First-principles data

Formula	Symmetry	Case	Theory	Remark	Result
cyclo[C(CH₂CH₃)(SiH)CHCHCHCH] adsorbed on the mixed Ru/Si-terminated (110) surface of CsCl-type RuSi	-	-	optB88-vdW//rev-vdW-DF2	the same calculation in rev-vdW-DF2 missed its lab check	formation energy (against CH4(g), SiH4(g) and H2(g)) 5.55 eV
amorphous 3:1:1 indium-gallium-zinc oxide	-	O atom (neighbours Zn at 1.97 Å (which has 4 O), In at 2.17 Å (6 O), In at 2.18 Å (6 O), In at 2.25 Å (6 O); 2.49 Å from the defect) with the most spin in its sphere at interstitial H (charge 0; as H on metal; nearest metals Zn at 1.7 Å, In at 1.9 Å, In at 3.4 Å, In at 3.5 Å and Zn at 3.6 Å)	r2SCAN	a learned potential made the glass; the structure isn't a minimum in HSE06; this form is never the stable one in HSE06	isotropic ¹⁷O hyperfine coupling -38.0 MHz; principal ¹⁷O hyperfine value (smallest in size) 0.0 MHz; principal ¹⁷O hyperfine value (middle in size) -1.0 MHz; principal ¹⁷O hyperfine value (largest in size) -113 MHz
gaseous ZnCl2(CO)	-	name: carbonyldichlorozinc	CCSD(T)//ωB97X-D3(BJ)	not checked against measurements	vertical ionization energy 11.39 eV; adiabatic ionization energy 10.71 eV; vertical electron affinity 0.01 eV; adiabatic electron affinity 1.24 eV; anion vertical detachment energy 2.17 eV
monoclinic hafnium oxide	P2₁/c	substitutional carbon on the oxygen site (CO), O site with Hf coordination number 4 and average bond distance 2.20 Å, supercell moment 1 μB for charge +1, 0 μB for charge 0, metastable atomic arrangement for charge +1	HSE06	one charge is never the lowest (negative U); the host also self-traps holes; such barriers missed their lab check, and real ones can be far lower	classical capture barrier from the configuration-coordinate curves (hole capture at charge 0) 0.61 eV; Marcus capture barrier (hole capture at charge 0) 0.56 eV
zinc blende AlN doped with 41.7% Gd on the cation sites	-	relaxed lattice parameters and positions (zero stress), one Al₂₈Gd₂₀N₄₈ SQS, no configurational averaging	PBEsol	not checked against measurements	energy relative to the wurtzite phase 81.6 meV per formula unit
clean TiN(100)	-	O atom (bonded to C, and to Ti of the surface; O-C 1.23 Å, O-surface Ti 2.11 Å) of intact adsorbed Mo(CO)6, surface coverage 0.86 nm⁻²	r²SCAN+rVV10	-	height above the adsorbate-free surface's top heavy atom 2.0 Å
Σ3 (111)[11̄0] symmetric tilt grain boundary in CsCl-type NiAl with interstitial B	-	Γ = 1/0.57 atoms/nm²	r2SCAN	not checked against measurements	Rice-Wang change in the work of separation per solute atom (negative if embrittling) (solute at its most stable site on either fracture surface) -1.09 eV; change in the work of separation per area (solute at its most stable site on either fracture surface) -0.31 J/m²; free-surface segregation energy from an interstitial site in bulk NiAl (negative if bound) (solute at its most stable site on either fracture surface) -2.60 eV
rock-salt ZrN	Fm-3m	Re on Zr's site	PBEsol	not checked against measurements	change in formation energy at a hydrostatic volume change of -1.5% -121 meV; change in formation energy at a hydrostatic volume change of +1.5% 117 meV; change in formation energy at -2% biaxial strain in the (001) plane -280 meV; change in formation energy at +2% biaxial strain in the (001) plane 240 meV; change in formation energy at -1% strain under uniaxial stress along [100] -56 meV; change in formation energy at +1% strain under uniaxial stress along [100] 51 meV
gaseous IrF3⁺	-	doublet, cation of: iridium trifluoride	B2GP-PLYP-D3(BJ)//ωB97X-D3(BJ)	a ground state's spin is unsure	electronic energy of the quartet relative to the doublet 0.02 eV
V_O in amorphous In-Ga-Zn-O (In:Ga:Zn = 4:1:1 at. ratio)	-	174-atom supercell, sample 5	DD-PBE0 + transition-state theory with r²SCAN prefactors	a learned potential made the glass; not checked against measurements; the highest saddle's energy is only estimated; a lower path may be missing	activation energy of the defect's diffusivity (charge +2, 100 to 400 °C) 1.65 eV; log10 of the diffusivity's Arrhenius prefactor in cm²/s (charge +2, 100 to 400 °C) -0.1
second transition state in the aqueous cleavage of the Si-O bond of Si(OSiH3)F2-OSiH3 (a cluster model of SiO2) by HF2⁻ with NH4⁺	-	3 further explicit waters, etchant at 1 mol/L, its parts already together, associative path; at this point: Si-F forms and 3 H transfers	ωB97M-V/SMD//B3LYP-D4	-	Si-O Wiberg bond order (bond to the leaving group) 0.58; intrinsic atomic orbital charge on the central Si 1.95 e; intrinsic atomic orbital charge on the leaving O -1.00 e; Si-F Wiberg bond order (forming bond) 0.15
adsorbed NH on bare Mo(110)	-	molecular adsorption, coverage 0.89 nm⁻²	vdW-DF2	the same calculation in r2SCAN+rVV10 missed its lab check	adsorption energy (negative if bound) -5.40 eV